Simulation summary

compound & system & functional & remark & calculated gap of the thin slab with its surface states (at the transition state) [eV] \\
\hline
bare GaN(10-10) & etch step PF3(g) → F (on 1 Ga) + PF2 (on 1 Ga and 1 N), with the surface's Ga-N formed, and Ga-N parted (PF3 breaking its P-F bond), 0.99 nm² cell & HSE06-D3(BJ)//r²SCAN+rVV10 & the saddle covers only a later part of the step & 2.55 \\